Formula  Space group  Case  Method  Remark  Result
BaCuPSe4  I-4  on the lattice of BaCuPS4  DFT-HSE06  -  computed Eg^dir 2.361 eV
La₄PTe₂Se  P2/m, no. 10  at the lattice parameters of La₄PTe₂S  DFT-r2SCAN  -  compression modulus 72 GPa
Ti-Co-Ga compound TiCoGa₂  Cmcm, no. 63  -  DFT-r2SCAN  -  Debye characteristic temperature from elastic data 414.1 K
BaTaCoO6  P312  -  MACE-MPA-0 (machine-learned potential)  without LO-TO splitting  highest-frequency Γ mode without LO–TO splitting 661 cm^-1